First-principles data

Q: What does r2SCAN+rVV10 give for K4ThPu3Se8 (R-3m)?
A: The Vzz at the Th nucleus is 8.72 ×10²¹ V/m², the (Vxx − Vyy)/Vzz at the Th site is 0.00, the modulus of the thorium nuclear quadrupole coupling e²Qq/h is 656 MHz and the highest nuclear quadrupole resonance frequency of thorium is 197 MHz.

Task: estimate the r²SCAN result for TiTaCrIr (F-43m).
Answer: C11 451 GPa, C12 142 GPa and C44 85.8 GPa